DFT results

At the HSE06 hybrid DFT level, Ni replacing La (NiLa) in hexagonal La₂O₃ (No. 164) (remark: a further charge may be stable; the carriers may be the host's own; a charge may not be stable; this method missed its lab check) shows a highest stable charge q of 3 e.

According to HSE06 hybrid DFT, C replacing Zn (CZn) in ZnO (remark: a further charge may be stable) has a highest stable charge q of 2 e and a lowest stable charge state of 0.00 e.

At the DD-RSH-CAM level, P on O's site in Dy2O3 (Ia-3) (remark: a further charge may be stable; this method missed its lab check) shows a highest stable charge q of 5 e and a lowest stable charge state of -1 e.

According to r2SCAN with HSE06 band edges, Fe replacing Si (FeSi) in alpha-Si₃N₄ (on the 6c site with 4 N neighbours at a mean 1.74 Å) (remark: a charge may not be stable; the carriers may be the host's own; this method missed its lab check) has a highest stable charge q of 2 e.